DFT results

At the DFT-HSE06 level, ordered Mg0.75Zn0.25S in P-43m, cubic shows a calculated minimum vertical gap between the valence and conduction bands of 4.10 eV. At the r2SCAN+rVV10 level, BiAuSe2 in P2/m shows a calculated minimum vertical gap between the valence and conduction bands of 0.48 eV and a calculated band gap with SOC of 0.00 eV. According to DFT-HSE06, BiAl(BO3)2 in R-3c has a calculated minimum vertical gap between the valence and conduction bands of 5.54 eV and a calculated band gap with SOC of 4.45 eV. At the DFT-HSE06 level, HgSi2O4 in P3m1, trigonal shows a calculated minimum vertical gap between the valence and conduction bands of 3.51 eV, a calculated band gap with SOC of 2.83 eV, a ρ of 3.24 g/cm³ and an E_compound − E_competing phases of 40 meV/atom.